Simulation summary

When Ga9NAs8 in #157 is calculated with PET-MAD-S 1.6+D3(BJ) (machine-learned potential), the lowest optical phonon at the zone centre (negative if imaginary) is 58.37 cm⁻¹. We ran HSE12s on EuMn2Bi2 intermetallic in #164 (remark: not the ground state) and found that its calculated band gap is 0.00 eV. When Fr2AgGaF6 in Fm-3m is calculated with HSE03, the volume is 18.2 Å³/atom. When GdSiO in C2/m (+2% uniaxial strain along [11-20]) is calculated with r²SCANh, the magnetic moment is 0.00 μB/atom. When NbCo2Cu intermetallic in #225 is calculated with HSE03 (remark: doubtful: a missing or small moment may come from starting with too little spin, or none), the volume is 12.1 Å³/atom. When FeAlB2O6 in #148 is calculated with PBEsol (remark: not the ground state), the volume is 8.5 Å³/atom. We ran r²SCANh on 2H-copper aluminum dioxide and found that its calculated smallest direct gap is 3.691 eV. When TaMoW2 intermetallic in #10 is calculated with PBEsol, the Poisson's ratio (Hill average) is 0.305, the longitudinal speed of sound in a polycrystal is 5.211 km/s, the transverse speed of sound in a polycrystal is 2.758 km/s and the elastic Debye temperature is 364.3 K. We ran HSE06+D3 on elemental fluorine in #87 (remark: doubtful: two programs disagree under rVV10) and found that its volume is 17.6 Å³/atom. We ran PBEsol on magnesium ruthenium nickel carbide (MgRuNi2C) in #123 and found that its bulk modulus is 211 GPa. When NbAu3 intermetallic in #129 is calculated with MS0, the density of states within about 0.2 eV of the Fermi level is 0.730 states/eV per atom. When ordered PbCdS0.5Se1.5 in #6 ([001]–[010] shear strain: +2.4%) is calculated with HSE06, the mean distance to the nearest neighbour is 2.838 Å, the shortest distance from Se to its first shell of neighbours is 2.805 Å and the longest distance from Se to its first shell of neighbours is 3.077 Å. When ordered In1.25Ga0.25Al0.5O3 in #1 is calculated with PBEsol, the calculated smallest direct gap is 1.954 eV. We ran PBEsol+D3(BJ) on NaSbTe2 in R-3m (remark: doubtful: it includes the strain energy of another functional's geometry) and found that its formation energy is -0.40 eV/atom. We ran r2SCAN on ordered In0.8Al0.2P in #119 and found that its bulk modulus is 72 GPa. When CdPbN2 in I-42d is calculated with PET-MAD-S 1.6 (machine-learned potential), the shear modulus (Hill average) is 36.77 GPa, the Young's modulus (Hill average) is 98.61 GPa, the elastic constant C11 is 127.5 GPa, the elastic constant C12 is 90.83 GPa, the elastic constant C13 is 91.70 GPa and the elastic constant C33 is 126.9 GPa.